Computed values

1. CdZnTe2 in Cm, +3% biaxial strain in the (001) plane, other dimensions held: GGA-PBEsol harmonic average of the effective mass of holes over crystal directions 0.183 m₀, energy relative to the unstrained structure 15.25 meV per atom, half-trace of the in-plane stress tensor (compression negative) 2.609 GPa
2. WCrO6 in P21: PET-OMat-S (machine-learned potential) compression modulus 80 GPa
3. tetragonal Sr₂MnSnO₆ in I4/m, no. 87: PBEsol+U net magnetic moment μ 0.30 μB per atom
4. tetragonal MgLa₂O₄ in I4/mmm, no. 139: r²SCAN harmonic average of the effective mass of holes over crystal directions 2.067 m₀
5. monoclinic Al₆S₇ in P2₁/m, no. 11: HSE06@PBE calculated VBM–CBM gap 0.54 eV
6. monoclinic Pt₃PdGeSi₃ in Pm, no. 6: SevenNet-l3i5 (machine-learned potential) atomic volume 15.7 Å3/atom
7. monoclinic In₅AlP₆ in Cm, no. 8, uniaxial [001] strain of +1.5%: r²SCAN+D3(BJ) calculated smallest direct gap 1.325 eV
8. orthorhombic HfTi₄C₂N₃ in Imm2, no. 44, (001)-plane biaxial strain: -2%: GGA-PBE maximum first-shell bond length around titanium 2.244 Å, lattice strain Δd/d0 of the (001) planes 1.156 %
9. CdI2-type HfS₂: PBE+D3(BJ) elastic stiffness constant C33 43.23 GPa, elastic stiffness constant C44 12.09 GPa, Hill-averaged Poisson ratio 0.209
10. LiLaCr2O6 in Pmc21: r²SCAN net magnetic moment μ 0.40 μB per atom
11. orthorhombic Hg₂SeTe in Pmc2₁, no. 26, using the Pb₂SeTe cell parameters: GGA-PBEsol calculated VBM–CBM gap 0.00 eV
12. CdMnSe2 in P-3m1: GGA-PBE (remark: not the ground state) net magnetic moment μ 1.25 μB per atom